formula, system, method, remark, shift in adsorption energy vs. the clean surface (positive if weaker) [eV]
SiH₄ adsorbed at 2.4 (CH₃)₃CN nm⁻² precoverage on the Si-terminated tetragonal MoSi₂(112) surface, 1.65 nm² surface supercell, rev-vdW-DF2, this method missed its lab check on clean surfaces; the clean surface's cell may differ in width, -0.04
CHOH(ad) on an Ir(111) slab preloaded with 1.9 C5H4Et groups per nm², 1.61 nm² surface supercell, r²SCAN+rVV10//rev-vdW-DF2, the same calculation in rev-vdW-DF2 missed its lab check on clean surfaces; the clean surface's cell may differ in width, 0.24
COOH on Ru(10-15) + 1.2 chd/nm² precoverage, "1.69 nm² cell, chd: 1,3-cyclohexadiene", RPBE//rev-vdW-DF2, the same calculation in rev-vdW-DF2 missed its lab check on clean surfaces; the clean surface's cell may differ in width, 0.08
H₂O(ad) on a Rh(111) slab preloaded with 1.9 C5H4Et groups per nm², 1.57 nm² surface supercell, rev-vdW-DF2, this method missed its lab check on clean surfaces; the clean surface's cell may differ in width; it binds differently on the clean surface, 0.06
MoO₂F₂ on the (110) surface of molybdenum precovered with 10.7 oxygen atoms per nm², 1.12 nm² surface supercell, optB88-vdW//rev-vdW-DF2, "the same calculation in rev-vdW-DF2 missed its lab check on clean surfaces; the layer rearranges into a higher form than its reference, and a lower one may exist; it may split as it lands; the layer has a lower arrangement that the search missed", 1.59